Calculated properties

Compound  Space group  Case  Theory  Remark  Result
CsNpCuS3  Cmcm  +2% uniaxial strain along [010]  CHGNet 0.3.0 (machine-learned potential)  -  energy relative to the unstrained cell 0.601 meV/atom; uniaxial stress, positive in tension 0.391 GPa
trigonal Na2Se2Sr  P-3m1, No. 164  -1% biaxial strain in the (11-20) plane  MACE-MPA-0+D3(BJ) (machine-learned potential)  -  energy relative to the unstrained cell 1.139 meV/atom; mean in-plane stress, positive in tension -0.691 GPa
CGaNb2 MAX phase  -  +0.8% uniaxial strain along [11-20]  PET-OMat-S (machine-learned potential)  -  energy relative to the unstrained cell 0.630 meV/atom; uniaxial stress, positive in tension 1.692 GPa
monoclinic ordered In0.5Ga0.5P0.5As0.5  Cm, No. 8  +3% uniaxial strain along [001], other dimensions held  MACE-MPA-0 (machine-learned potential)  -  energy relative to the unstrained cell 7.266 meV/atom; uniaxial stress, positive in tension 3.005 GPa
orthorhombic Ta3Ti2W3  Immm, No. 71  +1.6% uniaxial strain along [001]  EAM (force field)  -  energy relative to the unstrained cell 3.148 meV/atom; uniaxial stress, positive in tension 3.702 GPa
tetragonal AgAs2In3Te2  P-4m2, No. 115  +1.5% shear strain between [001] and [100]  DFT-r2SCAN  -  energy relative to the unstrained cell 0.478 meV/atom; shear stress 0.341 GPa
rhombohedral CuO2Sc  -  +4.5% biaxial strain in the (0001) plane  DFT-r2SCAN  -  energy relative to the unstrained cell 34.20 meV/atom; mean in-plane stress, positive in tension 9.174 GPa
rhombohedral F12MnSnTl4  R-3m, No. 166  +0.5% biaxial strain in the (0001) plane  MACE-MPA-0 (machine-learned potential)  -  energy relative to the unstrained cell 0.088 meV/atom; mean in-plane stress, positive in tension 0.139 GPa
orthorhombic Nb2NiV  Ama2, No. 40  +0.8% uniaxial strain along [010]  PET-MAD-S 1.6 (machine-learned potential)  -  energy relative to the unstrained cell 0.495 meV/atom; uniaxial stress, positive in tension 1.257 GPa
tetragonal MoNb7  P4/mmm, No. 123  +1.5% biaxial strain in the (110) plane, other dimensions held  DFT-r2SCAN  doubtful  energy relative to the unstrained cell 9.656 meV/atom
ordered Hf0.25Zr0.25Ti0.5Se2  -  nanosheet, +0.5% uniaxial strain in its plane, at right angles to a shortest lattice vector  DFT-PBEsol  -  energy relative to the unstrained cell 0.109 meV/atom; uniaxial stress, positive in tension 0.350 N/m
rhombohedral IrO6Sc3  R-3, No. 148  +1% biaxial strain in the (0001) plane  SevenNet-l3i5 (machine-learned potential)  -  energy relative to the unstrained cell 1.437 meV/atom; mean in-plane stress, positive in tension 1.880 GPa